Calculated properties

formula & space group & functional & remark & magnetic moment [μB/atom] \\
\hline
vacancy-ordered double perovskite rubidium hexachlorotellurate & - & PBE & - & 0.00 \\
MoBr$_2$Cl$_4$ & P$\bar{1}$, #2 & HSEsol & - & 0.00 \\
CsLaCuTe3 & C2/m & r²SCAN+rVV10 & - & 0.00 \\
Bi$_2$CdBa$_2$ & Ibam, #72 & r²SCAN+rVV10 & - & 0.00 \\
Li$_{10}$O$_3$I$_4$ & C2/m, #12 & PBE & - & 0.00 \\
Cs4Ag2Te3 & Cmcm & r2SCAN & - & 0.00 \\
Fe$_2$Mn$_3$O$_2$F$_8$ & P2$_1$, #4 & r²SCAN+U & the magnetic order is undecided & 0.00 \\
SnIn$_4$TeBr$_4$ & I4/m, #87 & HSEsol & - & 0.00 \\
dicalcium plumbide & Pnma, #62 & PBE & - & 0.00 \\
germanium tetrahydride & Imm2, #44 & r²SCAN+rVV10 & - & 0.00 \\
CoF3 & R-3c & r²SCAN+rVV10 & - & 0.00 \\
FeGeO$_4$H & P2$_1$, #4 & r²SCAN+U & - & 0.00 \\
K$_2$TiB$_2$O$_6$ & P$\bar{3}$m1, #164 & r²SCAN+rVV10 & - & 0.00 \\
Ca2CrVO6 & P21/c & PBE & - & 0.00 \\
NaFe4S4 & P2/m & r²SCAN+rVV10 & - & 0.00 \\
PbB$_2$F$_8$ & C2, #5 & r2SCAN & - & 0.00 \\
Fe$_6$Mn$_4$O$_{12}$Se & I$\bar{4}$3m, #217 & r²SCAN+U & - & 0.00 \\
Mn$_2$MgCs$_3$Cl$_9$ & R3m, #160 & r²SCAN+U+rVV10 & - & 0.00 \\
BeHfC & P6$_3$/mmc, #194 & rev-vdW-DF2 & - & 0.00 \\
Ti$_2$Br$_3$F$_3$ & Amm2, #38 & r²SCAN+rVV10 & the magnetic order is undecided & 0.25 \\
Co$_3$Th$_7$ & P6$_3$mc, #186 & r2SCAN & - & 0.00 \\
RbNaBe2F6 & P21 & PBEsol & - & 0.00 \\
ScAuS$_2$ & R$\bar{3}$m, #166 & PBE & - & 0.00 \\
Nb7B2C6 & P-3m1 & r2SCAN & - & 0.00 \\